Calculated properties

With HSE06, we obtain for Ti4CoCu3 (I4mm) (+1.6% biaxial strain in the (001) plane, other dimensions held) a DOS within ~0.2 eV of E$_F$ of 0.564 states/eV per atom, an E(ε) − E(0) of 7.031 meV atom⁻¹ and an average in-plane stress (tensile positive) of 4.772 GPa. With r2SCAN, we obtain for tantalum digermanide (P6$_2$22, No. 180) a formation energy from the elements of -0.2 eV/atom. With r²SCAN+rVV10, we obtain for RuPtNi$_2$Ge$_2$ (P4mm, No. 99) (remark: doubtful: it includes the strain energy of another functional's geometry) a formation energy from the elements of -0.3 eV/atom. With r2SCAN, we obtain for Zr2AgAuIn4 (Amm2) a DOS within ~0.2 eV of E$_F$ of 0.438 states/eV per atom. With PBEsol, we obtain for BiGaSeO$_6$ (P312, No. 149) a stiffness matrix element C33 of 196.6 GPa, a stiffness matrix element C44 of 74.82 GPa, a ν (Hill average) of 0.305, a longitudinal acoustic velocity (polycrystalline average) of 5.906 km s⁻¹, an isotropic aggregate V$_S$ of 3.126 km s⁻¹ and an elastic Debye temperature θ$_D$ of 453.5 K. Calculations on CsK$_2$Cr$_3$Te$_6$ (C2/m, No. 12) (FM state) with HSE06 yield a net magnetic moment μ of 0.8 μB per atom. With r2SCAN, we obtain for TiIr$_2$Ge (Fm-3m, No. 225) a DOS within ~0.2 eV of E$_F$ of 1.562 states/eV per atom and a Fermi-surface average of v$_F$ of 2.018 10⁵ m/s. With PBE0, we obtain for K$_4$Na$_2$SbBi (P-6m2, No. 187) ([1-100] axis strained uniaxially by -1.2%) a calculated smallest valence-to-conduction band gap at the same k-point of 1.210 eV. With SOGGA, we obtain for PdAgCuO$_4$ (Imma, No. 74) (under biaxial strain of +1% in the (001) plane) a DOS within ~0.4 eV of E$_F$ of 0.497 states/eV per atom. Calculations on Zr5SSe9 (P3m1) (at 4.5 GPa) with r²SCAN+D3(BJ) (remark: doubtful: the gap is so narrow that the bands may be crossed or inverted) yield a calculated band gap of 0.1 eV. Calculations on In$_3$GaN$_4$ (P3m1, No. 156) with r2SCAN yield a lowest Γ-point phonon frequency excluding acoustic modes (imaginary reported as negative) of 67.69 1/cm. With LDA, we obtain for W$_2$S$_3$Se (Cm, No. 8) (under biaxial strain of -1.2% in the (100) plane) a calculated smallest valence-to-conduction band gap at the same k-point of 1.476 eV. With PBEsol, we obtain for TlRbLi$_2$TeSe (Pm, No. 6) (under biaxial strain of +3% in the (001) plane) a maximum distance from Te to its first-shell neighbors of 2.894 angstrom and an out-of-plane strain ε$_⊥$ for the (001) orientation of -1.276 %. Measurements on unstrained InGaZnO4 (phase not stated) find a band gap of 3.4 eV. Calculations on IGZO (R3m, No. 160) (under biaxial strain of -3% in the (11-20) plane) with r²SCAN+D4 yield a calculated band gap of 1.8 eV. Calculations on RuAl$_2$ (I4/mmm, No. 139) (under biaxial strain of +1.5% in the (100) plane) with SG4 yield an E(ε) − E(0) of 6.060 meV atom⁻¹ and an average in-plane stress (tensile positive) of 4.703 GPa. Calculations on Be$_6$CdHgTe$_8$ (F-43m, No. 216) with MACE-MPA-0 (machine-learned potential) yield a bulk modulus B of 61 GPa.